First-principles data

Compound, Space group, Method, Result
AgZnScF6, "P-31c, no. 163", r²SCAN shifted to the HSE06 gap, refractive index at 589 nm (across c) 1.54; refractive index at 589 nm (along c) 1.52
C8H5F6NO4S2, "Fdd2, no. 43", r²SCAN+rVV10 shifted to the HSE06 gap, refractive index at 589 nm (along a) 1.65; refractive index at 589 nm (along b) 1.57; refractive index at 589 nm (along c) 1.76
Rb2K2OsO4, "C2/m, no. 12", r²SCAN shifted to the HSE06 gap, refractive index at 589 nm (at 30° from a) 1.79; refractive index at 589 nm (at 52° from c) 2.00; refractive index at 589 nm (at 29° from b) 2.02
KAgCr2O7, "Pnma, no. 62", r²SCAN shifted to the HSE06 gap, refractive index at 589 nm (along a) 2.23; refractive index at 589 nm (along b) 3.27; refractive index at 589 nm (along c) 2.20
LiPm2OsO6, "P21/c, no. 14", r²SCAN shifted to the HSE06 gap, refractive index at 589 nm (at 5° from c) 2.25; refractive index at 589 nm (at 36° from a) 2.30; refractive index at 589 nm (at 16° from b) 2.40
AgCrHfS4, "Cm, no. 8", r²SCAN shifted to the HSE06 gap, refractive index at 589 nm (at 5° from a) 3.22; refractive index at 589 nm (nearly perpendicular to the ab plane) 3.58; refractive index at 589 nm (along b) 3.64
GeO2N, Pm, r²SCAN+rVV10 shifted to the HSE06 gap, refractive index at 589 nm (at 16° from c) 1.61; refractive index at 589 nm (along b) 1.64; refractive index at 589 nm (at 31° from a) 1.68
CdSnGe2Cl8, "P-1, no. 2", r²SCAN+rVV10 shifted to the HSE06 gap, refractive index at 589 nm (at 39° from a) 2.12; refractive index at 589 nm (at 41° from c) 2.16; refractive index at 589 nm (at 39° from b) 2.19
LiHgOCl, "Pmma, no. 51", r²SCAN+rVV10 shifted to the HSE06 gap, refractive index at 589 nm (along a) 2.08; refractive index at 589 nm (along b) 1.89; refractive index at 589 nm (along c) 2.06
RbLuMnSe3, Cmcm, r²SCAN+rVV10 shifted to the HSE06 gap, refractive index at 589 nm (along a) 2.49; refractive index at 589 nm (along b) 2.27; refractive index at 589 nm (along c) 2.53
CaLaFeVO6, "Pc, no. 7", r²SCAN+U shifted to the HSE06 gap, refractive index at 589 nm (along b) 2.36; refractive index at 589 nm (at 48° from a) 2.36; refractive index at 589 nm (at 12° from c) 2.41
Rb2PbSnBr6, "P21/c, no. 14", r²SCAN+rVV10 shifted to the HSE06 gap, refractive index at 589 nm (at 3° from a) 2.31; refractive index at 589 nm (along b) 2.31; refractive index at 589 nm (nearly perpendicular to the ab plane) 2.34
GdScS2I2, "Pmm2, no. 25", r²SCAN+rVV10 shifted to the HSE06 gap, refractive index at 589 nm (along a) 2.50; refractive index at 589 nm (along b) 2.41; refractive index at 589 nm (along c) 2.35
Ba3Fe10SnO20, C2/m, r²SCAN+U shifted to the HSE06 gap, refractive index at 589 nm (at 24° from a) 2.06; refractive index at 589 nm (along b) 2.06; refractive index at 589 nm (at 42° from c) 2.09
AgMgCrF6, "P-31c, no. 163", r²SCAN+U shifted to the HSE06 gap, refractive index at 589 nm (across c) 1.53; refractive index at 589 nm (along c) 1.52
YAlSe3, "Pm, no. 6", r²SCAN+rVV10 shifted to the HSE06 gap, refractive index at 589 nm (at 4° from a) 2.43; refractive index at 589 nm (along b) 2.56; refractive index at 589 nm (nearly perpendicular to the ab plane) 2.72
C4H14O8P2Zn, "C2/c, no. 15", r²SCAN+rVV10 shifted to the HSE06 gap, refractive index at 589 nm (at 50° from a) 1.55; refractive index at 589 nm (along b) 1.55; refractive index at 589 nm (at 24° from c) 1.57
Cs2Li2TiSe4, "C222, no. 21", r²SCAN+rVV10 shifted to the HSE06 gap, refractive index at 589 nm (along a) 2.26; refractive index at 589 nm (along b) 2.23; refractive index at 589 nm (along c) 2.25
SrAuNpTe3, "Cmcm, no. 63", r²SCAN+rVV10 shifted to the HSE06 gap, refractive index at 589 nm (along a) 3.45; refractive index at 589 nm (along b) 3.77; refractive index at 589 nm (along c) 3.69
K2O2, "Cmce, no. 64", r²SCAN shifted to the HSE06 gap, refractive index at 589 nm (along a) 1.52; refractive index at 589 nm (along b) 1.64; refractive index at 589 nm (along c) 1.59
K2AcBiS4, "P2/m, no. 10", r²SCAN+rVV10 shifted to the HSE06 gap, refractive index at 589 nm (perpendicular to the ab plane) 2.43; refractive index at 589 nm (along a) 2.61; refractive index at 589 nm (along b) 2.70
Cs2USe2Br2, "I4/mmm, no. 139", r²SCAN+rVV10 shifted to the HSE06 gap, refractive index at 589 nm (across c) 2.67; refractive index at 589 nm (along c) 1.92
MgVO(AsO4), "P212121, no. 19", r²SCAN shifted to the HSE06 gap, refractive index at 589 nm (along a) 1.88; refractive index at 589 nm (along b) 1.75; refractive index at 589 nm (along c) 1.77
RbO2H2F, "P-421m, no. 113", r²SCAN shifted to the HSE06 gap, refractive index at 589 nm (across c) 1.42; refractive index at 589 nm (along c) 1.49